First-principles data

2H-MoS2 [P63/mmc], Ce on Mo's site / hybrid DFT (HSE06) (remark: not checked against measurements) / minimum stable charge state: -2 e
aqueous cleavage of the Ga-O bond of [Ga(OH)3-OSi(OH)3]⁻ (a cluster model of a silicate of Ga) by F⁻, 3 added explicit waters, c(etchant) = 1 mol/L, via initial addition of the new group to the metal / r2SCAN-D4/SMD//B3LYP-D4 (remark: this method missed its lab check; continuum solvation is poor at so high a charge; includes the metal's uptake of water; the metal may hold too few waters; forms with a further bridge, which can be much lower, were left out) / free energy of the pre-reaction complex with respect to the isolated reactants at 25 °C: 8.1 kJ mol⁻¹ / G(TS1) − G(separated reactants) for Ga–F formation at 25 °C: 22.4 kJ mol⁻¹ / free energy at 25 °C of the intermediate with the bond unbroken and a new non-aqua ligand on the metal centre, relative to the isolated reactants: 20.3 kJ mol⁻¹ / G<sub>rel</sub>(TS2) at 25 °C (Ga–O bond rupture, isolated reactants = 0): 48.1 kJ mol⁻¹ / ΔG<sub>PC</sub> relative to isolated reactants (T = 25 °C): 35.2 kJ mol⁻¹
Ruddlesden-Popper Sr2TiO4 with 1 La for Sr and 1 Na for Sr in 4 formula units, lowest arrangement found, stress-free, space group Cm, the ideal Ruddlesden-Popper cell's axes a ≤ b / DFT (LDA) (remark: not checked against measurements) / a: 3.821 angstrom / b-axis length: 3.822 angstrom / lattice parameter c: 12.357 angstrom / volume per f.u.: 90.24 Å³ / average M–X–M angle between connected octahedra: 174.0 ° / largest departure of a unit-cell angle from 90°: 0.1 °
pristine ruthenium (0001) substrate, reacted AlMe3 (split into CH3Al (on Ru) and 2 × CH3 (on Ru)), adsorbate coverage of 0.99 per nm² / r2SCAN on r2SCAN+rVV10 geometries (remark: other products may be lower) / adsorbate-modified work function: 4.29 eV
precursor complex in the gas-phase ligand metathesis of InCl<sub>3</sub> with Al(CH<sub>3</sub>)<sub>3</sub> giving In(CH<sub>3</sub>)Cl<sub>2</sub> and Al(CH<sub>3</sub>)<sub>2</sub>Cl, singlet spin state / ωB97X-D3(BJ) / indium–chlorine distance for the bond that the reaction cleaves: 2.31 angstrom / Mayer bond index of the In-Cl bond that the reaction cleaves: 1.00 / aluminum–carbon distance for the bond that the reaction cleaves: 1.99 angstrom / Mayer bond index of the Al-C bond that the reaction cleaves: 0.91 / In-C bond distance (bond that forms during the reaction): 2.54 angstrom / MBO of the In–C bond that forms in the reaction: 0.40
4H-SiC [P63mc], Al on C's site, 4H polytype, hexagonal (h) C site, charge -1, no free-carrier scattering, 1e20 defects/cm³, averaged over directions / HSE06 (partly with r2SCAN force constants) + T-matrix and Boltzmann transport (remark: the same calculation in r2SCAN missed its lab check on dopants that give free carriers; the defect's scattering is probably a little low; from a small supercell, whose images affect the defect strongly) / lattice thermal conductivity reduction at room temperature: 54 % / added lattice thermal resistivity Δ(1/κ<sub>L</sub>) at room temperature: 2.5 m K/kW
aqueous conversion of [PbF2(OH)]⁻ (trigonal pyramidal, singlet) to [PbF2(OH)(H2O)]⁻ (seesaw, singlet), liquid water as the balancing species / ωB97M-V/SMD//B3LYP-D4 with 12 explicit outer waters and a learned potential's vibrations (remark: not checked against measurements; unsure by about 10 kJ/mol) / ΔG° at 25 °C: 25.0 kJ mol⁻¹
freestanding HfO<sub>2</sub> thin film with (111) orientation and 3 cation layers derived from the R3 bulk structure, planes indexed in a 5.1 Å × 5.1 Å × 5.1 Å cell, no surface passivation, +/− faces refer to the polarization as cleaved / r2SCAN+rVV10 (remark: not checked against measurements; the film left that phase as it relaxed, and what it became depends on the search) / effective coordination number in cation layer 1, counted from the positively polarized surface: 6.5 / effective coordination number in cation layer 2, counted from the positively polarized surface: 7.5 / effective coordination number in cation layer 3, counted from the positively polarized surface: 6.5
amorphous indium gallium zinc oxide with an atomic ratio of In:Ga:Zn = 2:1:1, nearest metal to an H on metal at an O vacancy holding one H (charge -1; with two electrons trapped on metals) / r2SCAN ΔSCF (remark: not checked against measurements; a learned potential made the glass; most sites may ionize in a larger cell; some sites include a lasting rearrangement of the glass; most sites are probably less stable than at charge +1) / site-to-site variation (1σ) in the In 3d core-level shift across the 4 sites where the atom in question is In: 0.20 eV / site-to-site variation (1σ) in the Zn 2p core-level shift across the 6 sites where the atom in question is Zn: 0.15 eV
TiN(001)/a-Al<sub>2</sub>O<sub>3</sub>/TiN(001) (+5.2 O/nm²), O atom (bonded to 3 Al at 1.76 to 2.13 Å; 3.8 Å into the amorphous Al2O3 from the electrode's outer plane) in a stack / r2SCAN ΔSCF (remark: atoms' shifts narrowly missed their lab check; one small model of the interface; the stack has a lower, rebuilt form; the shift's zero is unsure by a few tenths of an eV) / O 1s BE shift (reference: mean peak position in amorphous Al<sub>2</sub>O<sub>3</sub>, 3–5.5 Å from the metal): -0.21 eV
low-density non-crystalline InGaZnO<sub>4</sub> (mass density 5.24 g/cm³), In atom (bonded to 6 O; 2.86 Å from the defect) at interstitial H (charge +1; as a hydroxyl; nearest metals Zn at 2.6 Å, Zn at 2.6 Å, In at 2.8 Å, In at 2.9 Å and Ga at 3.2 Å) / HSE06 on r2SCAN geometries (remark: such values missed their lab check, which had only other elements; a learned potential made the glass) / ¹¹⁵In NQCC (C_Q): 279 MHz
tetragonal (P42/nmc) Hf0.5Zr0.5O2 with Gd on 6.25% of the cation sites and compensating vacancies on 1.56% of the O sites, stress-free, one quasi-random Hf15Zr15Gd2O63 cell / hybrid DFT (HSE06) (remark: not checked against measurements; the tetragonal cell is distorted, and is tetragonal only on average; the cell is held, and may deform if free) / mean electronic dielectric constant: 4.53